## TiNb₂WCo₂ (space group I4mm)
r²SCAN+rVV10 results
electronic density of states near the Fermi level (within about 0.4 eV): 1.040 states/eV per atom